Simulation summary

Na4MoO5 in P-1 by HSE06 hybrid DFT -> calculated band gap 4.39 eV